Q: What does MS0 give for cubic diamond (carbon) (-2.4% uniaxial strain along [111])?
A: The energy relative to the unstrained structure is 13.83 meV atom⁻¹ and the uniaxial normal stress (compression negative) is -32.79 GPa.

Q: What does PET-MAD-S 1.6 (machine-learned potential) give for AlB4N5 (I-4, No. 82) (+4.5% biaxial strain in the (001) plane)?
A: The energy relative to the unstrained structure is 51.45 meV atom⁻¹ and the average of the two in-plane principal stresses (tension taken as positive) is 25.43 GPa.

Q: What does rMS-RPBEl give for TiSiC2 (P63mc, No. 186) (-1.5% biaxial strain in the (10-10) plane)?
A: The energy relative to the unstrained structure is 5.834 meV atom⁻¹ and the average of the two in-plane principal stresses (tension taken as positive) is -5.157 GPa.

Q: What does PET-OMat-S+D3(BJ) (machine-learned potential) give for bulk Janus 3R-MoSSe (-0.75% biaxial strain in the (0001) plane)?
A: The energy relative to the unstrained structure is 1.695 meV atom⁻¹ and the average of the two in-plane principal stresses (tension taken as positive) is -1.898 GPa.